Relaxed structures from a DFT study of the aqueous equilibrium [VO2(C2H4O2)(H2O)3]⁺ + C2H4O2 ⇌ [VO2(C2H4O2)2(H2O)2]⁺ + H2O; ligand, in any protonation state: acetate

They can include metastable forms and fragments. Learned potentials proposed many of the starting structures.

A dissolved species (4 C, 12 H, 8 O and 1 V atoms, charge +1, singlet), relaxed in B3LYP-D4 in a continuum of water:
25
pbc="F F F"
V -1.765 0.297 -0.556
O -0.027 -0.963 0.491
C -0.012 -2.17 0.798
C 1.205 -2.849 1.325
O -1.072 -2.916 0.639
H 1.838 -2.13 1.86
H 1.769 -3.233 0.457
H 0.936 -3.699 1.965
O -0.093 1.642 -0.64
C 1.085 1.8 -0.275
C 1.845 3.042 -0.603
O 1.742 0.891 0.391
H 1.156 3.873 -0.795
H 2.427 2.844 -1.52
H 2.553 3.288 0.2
O -1.894 0.935 1.383
O -0.814 -0.355 -2.244
O -2.64 -1.061 -0.397
O -2.765 1.381 -1.15
H -1.802 -2.353 0.239
H 1.163 0.073 0.521
H -1.338 0.454 2.022
H -1.731 1.884 1.528
H -0.476 0.329 -2.848
H -1.291 -1.005 -2.789

A dissolved species (4 C, 10 H, 7 O and 1 V atoms, charge +1, singlet), relaxed in B3LYP-D4 in a continuum of water:
22
pbc="F F F"
V -0.006 0.893 1.548
O -0.616 1.506 -0.295
C -1.157 0.967 -1.279
C -1.521 -0.473 -1.348
O -1.408 1.674 -2.348
H -0.609 -1.026 -1.629
H -1.842 -0.826 -0.359
H -2.292 -0.649 -2.108
O 1.373 -0.009 0.397
C 1.697 -1.214 0.284
C 2.687 -1.64 -0.739
O 1.174 -2.149 1.018
H 3.408 -0.834 -0.922
H 3.186 -2.57 -0.439
H 2.129 -1.826 -1.673
O 0.972 1.839 2.377
O -1.754 1.849 2.077
O -0.355 -0.425 2.413
H -2.572 1.345 1.916
H -1.108 2.6 -2.238
H -1.9 2.734 1.696
H 0.511 -1.765 1.653

A dissolved species (4 C, 12 H, 8 O and 1 V atoms, charge +1, singlet), relaxed in B3LYP-D4 in a continuum of water:
25
pbc="F F F"
V -1.326 1.286 0.881
O 0.919 0.406 0.613
C 1.401 -0.72 0.64
C 2.837 -1.029 0.373
O 0.582 -1.739 0.913
H 3.251 -1.62 1.205
H 2.902 -1.645 -0.538
H 3.404 -0.101 0.239
O -1.506 0.284 -0.703
C -0.922 0.172 -1.873
C -1.092 -1.153 -2.547
O -0.284 1.111 -2.363
H -2.155 -1.435 -2.55
H -0.695 -1.123 -3.569
H -0.55 -1.911 -1.958
O -2.766 1.851 1.089
O -0.47 2.037 2.234
O -0.564 2.696 -0.356
O -1.659 -0.485 1.847
H 1.029 -2.605 0.94
H 0.492 1.876 2.28
H -0.333 2.267 -1.244
H 0.222 3.165 -0.028
H -0.962 -1.157 1.664
H -1.759 -0.428 2.814

A dissolved species (4 C, 10 H, 7 O and 1 V atoms, charge +1, singlet), relaxed in B3LYP-D4 in a continuum of water:
22
pbc="F F F"
V -0.02 -0.8 0.082
O 1.759 0.103 -0.275
C 2.105 0.03 0.952
C 3.375 0.569 1.479
O 1.216 -0.527 1.68
H 3.19 1.615 1.779
H 3.69 0.002 2.365
H 4.147 0.559 0.698
O -0.265 -0.077 -1.787
C -1.517 -0.33 -1.783
C -2.422 0.008 -2.9
O -1.904 -0.873 -0.695
H -3.293 -0.661 -2.901
H -1.88 -0.032 -3.854
H -2.771 1.042 -2.738
O 0.412 -2.249 -0.277
O -0.675 1.297 0.578
O -1.193 -1.257 1.686
H -0.119 2.021 0.247
H -0.827 1.488 1.517
H -2.131 -1.005 1.602
H -0.876 -0.921 2.545

A dissolved species with 12 outer waters (4 C, 36 H, 20 O and 1 V atoms, charge +1, singlet), relaxed in B3LYP-D4 in a continuum of water:
61
pbc="F F F"
V -1.266 0.148 -1.627
O 0.598 -0.526 -0.125
C 0.706 -1.572 0.53
C 1.825 -1.839 1.477
O -0.199 -2.514 0.432
H 2.626 -1.103 1.342
H 2.203 -2.862 1.336
H 1.428 -1.768 2.503
O 0.179 1.75 -1.9
C 1.212 2.229 -1.419
C 1.809 3.506 -1.902
O 1.863 1.648 -0.436
H 1.187 3.953 -2.686
H 2.82 3.302 -2.286
H 1.913 4.198 -1.052
O -1.666 1.148 0.022
O -0.03 -0.737 -2.91
O -1.943 -1.254 -1.131
O -2.314 0.822 -2.624
H -0.929 -2.189 -0.177
H 1.443 0.753 -0.198
H -1.644 0.65 0.891
H -1.379 2.117 0.194
H 0.906 -0.385 -3.072
H 0.039 -1.739 -2.808
O -3.644 -3.221 -0.178
H -3.331 -3.15 0.748
H -3.245 -2.432 -0.601
O -3.007 4.167 2.348
H -3.204 3.298 2.783
H -2.749 4.759 3.07
O -3.514 1.72 3.469
H -4.396 1.4 3.226
H -2.889 1.055 3.096
O 4.653 1.103 -0.096
H 4.853 1.002 0.847
H 3.755 1.485 -0.123
O -1.886 -4.766 -1.673
H -1.565 -5.513 -1.146
H -2.518 -4.286 -1.082
O -2.386 -2.713 2.319
H -2.623 -3.126 3.165
H -1.52 -3.086 2.08
O 4.011 -1.161 -1.525
H 3.505 -1.757 -0.953
H 4.287 -0.415 -0.939
O 1.451 3.459 1.825
H 1.419 3.031 2.694
H 1.829 2.788 1.229
O 2.41 0.055 -3.346
H 2.706 -0.24 -4.221
H 3.001 -0.412 -2.698
O -1.029 3.567 0.565
H -0.174 3.563 1.055
H -1.713 3.843 1.227
O 0.209 -3.332 -2.691
H 0.95 -3.501 -2.089
H -0.559 -3.817 -2.29
O -1.692 -0.058 2.365
H -1.964 -1.01 2.377
H -0.821 -0.032 2.791

A dissolved species with 12 outer waters (4 C, 36 H, 20 O and 1 V atoms, charge +1, singlet), relaxed in B3LYP-D4 in a continuum of water:
61
pbc="F F F"
V -1.058 0.284 0.083
O 0.412 -1.588 0.117
C 0.144 -2.768 0.392
C 1.167 -3.852 0.408
O -1.081 -3.133 0.675
H 1.08 -4.429 1.341
H 2.173 -3.43 0.303
H 0.962 -4.537 -0.43
O 0.816 1.102 -0.695
C 2.035 0.947 -0.55
C 3.013 2.041 -0.824
O 2.552 -0.178 -0.117
H 2.57 2.789 -1.491
H 3.944 1.636 -1.242
H 3.254 2.522 0.139
O -0.154 0.528 1.798
O -1.185 -0.311 -1.804
O -2.217 -0.745 0.594
O -1.772 1.725 0
H -1.67 -2.32 0.659
H 1.819 -0.859 0.017
H 0.166 -0.251 2.366
H 0.369 1.372 2.002
H -0.471 -0.182 -2.498
H -2.101 -0.276 -2.232
O -0.188 4.073 0.255
H -0.764 3.308 0.045
H 0.389 4.164 -0.518
O 1.073 2.757 2.291
H 0.713 3.318 1.557
H 2.025 2.691 2.12
O 1.78 -2.614 -2.999
H 2.677 -2.261 -2.773
H 1.929 -3.247 -3.718
O -4.407 1.757 -1.022
H -3.535 1.869 -0.587
H -4.602 2.62 -1.417
O -1.32 -1.131 5.213
H -1.772 -0.29 4.939
H -0.987 -0.96 6.107
O 0.553 -1.441 3.301
H 1.44 -1.322 3.674
H -0.075 -1.361 4.07
O 0.668 -0.259 -3.671
H 0.227 -0.309 -4.533
H 1.028 -1.174 -3.503
O -4.17 0.287 2.271
H -3.546 -0.118 1.629
H -4.745 -0.441 2.552
O -2.527 1.138 4.296
H -3.082 1.587 4.951
H -3.153 0.848 3.584
O 4.122 -1.318 -2.373
H 3.866 -1.008 -1.487
H 3.919 -0.55 -2.96
O -3.603 -0.192 -2.751
H -3.981 0.545 -2.204
H -3.655 0.116 -3.67
O 3.259 0.713 -4.049
H 3.372 1.61 -3.701
H 2.303 0.509 -3.931
